First-principles data

With r2SCAN+rVV10, we obtain for CrSiSe3 (R-3) (at 300 K) a frequency below which heat is carried (50%) of 54 cm-1 and a frequency below which heat is carried (90%) of 98 cm-1.